{"compound": "orthorhombic ordered RaZn₂As₀.₅P₁.₅", "space_group": "Amm2, No. 38", "method": "r²SCAN", "formation energy [eV atom⁻¹]": -0.77}
{"compound": "monoclinic ScNbS₄", "space_group": "C2/m, No. 12", "method": "GGA-PBEsol", "remark": "without LO-TO splitting", "highest-frequency Γ mode without LO–TO splitting [1/cm]": 454}
{"compound": "PbGe2", "space_group": "Imm2", "method": "r2SCAN+SOC", "DOS near E_F (about ±0.2 eV) [states/eV per atom]": 0.096}
{"compound": "trigonal Ta₂TiSi₃C₆", "space_group": "P3m1, No. 156", "method": "GGA-PBEsol", "formation energy [eV atom⁻¹]": -0.01}
{"compound": "TaNb5N6", "space_group": "P-62m", "method": "PET-OMat-S (machine-learned potential)", "bulk elastic modulus [GPa]": 328}
{"compound": "tetragonal AlBN₂", "space_group": "P-4m2, No. 115", "system": "uniaxial strain ε = -3% along [100]", "method": "r²SCAN", "cell volume per atom [Å3/atom]": 7.8}
{"compound": "monoclinic KCuH₂", "space_group": "C2/m, No. 12", "system": "uniaxial strain ε = +3% along [001]", "method": "GGA-PBEsol", "energy difference ΔE with respect to the unstrained lattice [meV/atom]": 1.577, "σ (uniaxial, tension positive) [GPa]": 1.079}
{"compound": "tetragonal Ba₄MgTe₅", "space_group": "I4/mmm, No. 139", "method": "DD-RSH-CAM", "calculated E_g^dir [eV]": 2.236}